## reaction [Hf(H3SiO4)(OH)3(H2O)2] + H4SiO4 ⇌ [Hf(H3SiO4)2(OH)2(H2O)2] + H2O in aqueous solution, ligand, in any protonation state: silicate
PBE0-D3(BJ)/SMD//B3LYP-D4 with 12 explicit outer waters results
remark: not checked against measurements, and ωB97M-V/SMD's mean absolute error on binding constants is 1.8 log units
log K_eq at 25 °C: 4.9

## ligand exchange between [SiF4(OH)(H2O)]⁻ and HF yielding [SiF5(H2O)]⁻ and H2O in aqueous solution
ωB97M-V/SMD//B3LYP-D4 with 12 explicit outer waters results
remark: not checked against measurements, and ωB97M-V/SMD's mean absolute error on binding constants is 1.8 log units
log K_eq at 25 °C: 6.4
standard Gibbs free energy of reaction at 25 °C: -36.4 kJ mol⁻¹

## the aqueous equilibrium [TiO(H2O)5]²⁺ + C3H4O4 ⇌ [TiO(C3H4O4)(H2O)4]²⁺ + H2O, ligand, in any protonation state: malonate
DLPNO-CCSD(T)/CBS//B3LYP-D4 plus ωB97M-V/SMD solvation with no outer waters results
remark: not checked against measurements, and ωB97M-V/SMD's mean absolute error on binding constants is 8.1 log units
log K_eq at 25 °C: -4.1

## Ti(OH)4(H2O)2 + C6H13NO4 = Ti(C6H11NO4)(OH)2 + 4 H2O (aqueous), ligand, in any protonation state: bicinate
r2SCAN-D4/SMD//B3LYP-D4 with 12 explicit outer waters results
remark: not checked against measurements, and ωB97M-V/SMD's mean absolute error on binding constants is 1.8 log units
log K_eq at 25 °C: 11.9